Computed values

| Crystal | Symmetry | Method | Remark | Formation energy [eV/atom] |
|---|---|---|---|---|
| WReTe4 | Cm | rev-vdW-DF2 | doubtful | 0.06 |